formula, space group, method, remark, result
ordered HgBr₁.₂₅Cl₀.₂₅I₀.₅, Fmm2, HSE06+D3(BJ), -, hole mass (harmonic mean over directions) 0.755 m_e; highest zone-centre vibration of the computed cell 237.2 cm⁻¹
In₂MgGeN₄, I4̄2m, OFR2, -, hole mass (harmonic mean over directions) 0.266 m_e
Ga₂SeI₄, I4/mmm, DFT (PBEsol), -, hole mass (harmonic mean over directions) 0.427 m_e
GaCdZnNaO₄, I4̄, DFT (PBEsol), -, hole mass (harmonic mean over directions) 0.586 m_e; shear modulus (Hill average) 27.06 GPa; Young's modulus (Hill average) 74.17 GPa; highest zone-centre vibration of the computed cell 628.0 cm⁻¹; energy of mixing from NaCd2GaO4 and NaZn2GaO4 in the I-42m structure -6.41 meV/atom; Poisson's ratio (Hill average) 0.370
Cu2CdSiS2Te2, Fmm2, DFT (PBEsol), -, hole mass (harmonic mean over directions) 0.443 m_e; shear modulus (Hill average) 24.11 GPa; Young's modulus (Hill average) 64.49 GPa; Poisson's ratio (Hill average) 0.337; longitudinal speed of sound in a polycrystal 4.275 km/s
Cs2PbZn2Se3S, Cm, DFT (PBEsol), -, hole mass (harmonic mean over directions) 0.988 m_e; shear modulus (Hill average) 16.11 GPa; Young's modulus (Hill average) 40.22 GPa; Poisson's ratio (Hill average) 0.249; longitudinal speed of sound in a polycrystal 2.942 km/s
Mg2Pb5S4Se3, R3m, DFT (r2SCAN), -, hole mass (harmonic mean over directions) 0.214 m_e
SnHg4Se5, I-4, r2SCAN+SOC, -, hole mass (harmonic mean over directions) 1.828 m_e
ordered Ba₀.₅Sr₀.₅La₂CdO₅, I422, r2SCAN+D3(BJ)-ATM, doubtful, hole mass (harmonic mean over directions) 1.251 m_e
SnZn₂S₄, I4̄2m, DFT (r2SCAN), -, hole mass (harmonic mean over directions) 0.562 m_e; highest zone-centre vibration of the computed cell 350.1 cm⁻¹
Zr₂HfN₄, Cm, DFT (LDA), doubtful, hole mass (harmonic mean over directions) 0.693 m_e
Zn4TeS3, Pm, DFT (r2SCAN), -, hole mass (harmonic mean over directions) 0.359 m_e
Lu2AlGaW2O12, P-3, mBEEF, doubtful, hole mass (harmonic mean over directions) 2.158 m_e
ZnCdMgO₃, P3m1, LDA (VWN), -, hole mass (harmonic mean over directions) 0.529 m_e
TiZrHfS₆, P3m1, r2SCAN+D3(BJ), -, hole mass (harmonic mean over directions) 0.776 m_e; shear modulus (Hill average) 27.74 GPa; Young's modulus (Hill average) 67.41 GPa; elastic constant C11 148.8 GPa; elastic constant C12 28.96 GPa
Tl2In3Br3I2, C2/m, DFT (LDA), -, hole mass (harmonic mean over directions) 0.257 m_e; energy of mixing from Tl5Br3I2 and In5Br3I2 in the C2/m structure 1.335 meV/atom
PbCoNb, F4̄3m, WC, doubtful, hole mass (harmonic mean over directions) 1.295 m_e
MgZn2SSe2, Cmc21, SCAN, -, hole mass (harmonic mean over directions) 0.458 m_e
Mg₂Cs₂Si₂O₇, P3̄1m, TM, doubtful, hole mass (harmonic mean over directions) 1.093 m_e
SnPb₆Se₇, I4/mmm, DFT (r2SCAN), -, hole mass (harmonic mean over directions) 0.146 m_e
BaPdF6, Fm-3m, DFT (PBEsol), doubtful, hole mass (harmonic mean over directions) 7.084 m_e
CsRbGeCl4, I4mm, DFT (PBEsol), -, hole mass (harmonic mean over directions) 0.189 m_e; shear modulus (Hill average) 9.09 GPa; Young's modulus (Hill average) 23.84 GPa; elastic constant C11 47.55 GPa; elastic constant C12 6.92 GPa; elastic constant C13 10.27 GPa
CdBeSe₂, I4̄2d, DFT (PBEsol), -, hole mass (harmonic mean over directions) 0.353 m_e; shear modulus (Hill average) 29.01 GPa; Young's modulus (Hill average) 75.63 GPa; elastic constant C11 95.41 GPa; elastic constant C12 52.84 GPa; elastic constant C13 51.02 GPa
CsRbS, P4/nmm, rMGGAC, doubtful, hole mass (harmonic mean over directions) 2.625 m_e